First-principles data

DFT-r2SCAN predicts that Zr3TaMo2B2CN3 [Amm2] has a G of 189 GPa and a Young's modulus E of 465 GPa.
r2SCAN+U gives W2O5 [P2/m] a G of 81 GPa and a Young's modulus E of 215 GPa.
DFT-r2SCAN gives yttrium scandate (YScO₃) [R-3] a G of 73 GPa and a Young's modulus E of 191 GPa.
DFT-r2SCAN gives ordered Cs₂Te₀.₅S₀.₅ [P4/mmm] a G of 5 GPa and a Young's modulus E of 13 GPa.
r2SCAN+U gives FeSbO4 [Pnc2] a G of 100 GPa and a Young's modulus E of 258 GPa.
DFT-r2SCAN predicts that ZnMoS4 [I-4] has a G of 12 GPa and a Young's modulus E of 30 GPa.
DFT-r2SCAN gives FeRh₂Al₃ [P4/mmm] a G of 101 GPa and a Young's modulus E of 251 GPa.
DFT-r2SCAN predicts that Co3Ni4H3 [R-3m] has a G of 100 GPa and a Young's modulus E of 257 GPa.
r2SCAN+U gives ZnMn4O5 [I4/m] a G of 68 GPa and a Young's modulus E of 179 GPa.
r2SCAN+U gives NaCuMnGeO₄ [P2/c] a G of 54 GPa and a Young's modulus E of 143 GPa.
DFT-r2SCAN predicts that Ti₃BeO [Cmcm] has a G of 117 GPa and a Young's modulus E of 283 GPa.
DFT-r2SCAN predicts that Mg3IrO6 [Ia-3] has a G of 78 GPa and a Young's modulus E of 200 GPa.